Formula	Symmetry	Case	Theory	Remark	Result
wurtzite InN	P63mc	O at the N position (O_N), q = +1	PBEsol	-	O–In distance to the 4 nearest In neighbors 2.23 Å
zinc-blende InP	F-43m	O at the P position (O_P), q = -1	PBEsol	from a small supercell, whose images affect the defect strongly	O–In distance to the 4 nearest In neighbors 2.28 Å; radial force constant kr between O and each of its 4 nearest In neighbours 3.7 eV/Å²